Simulation summary

Compound & Space group & System & Method & Remark & Result \\
\hline
K3TaS4 & I-43m & - & DD-RSH-CAM & - & calculated band gap 4.6 eV \\
Br4LiNi & I-4 & - & r2SCAN0 & not the ground state & maximum site-projected spin moment 1.905 μB \\
AlF5Na2 & P4/mmm & - & PET-MAD-S 1.6+D3(BJ) (machine-learned potential) & - & lowest zone-center optical phonon frequency (negative if imaginary) -108.5 cm^-1 \\
pyrite-type N2Si & - & +1.5% uniaxial strain along [110] & MACE-MPA-0+D3(BJ) (machine-learned potential) & - & E_strained − E_unstrained 2.808 meV atom⁻¹; longitudinal stress in uniaxial tension (+) or compression (−) 8.032 GPa \\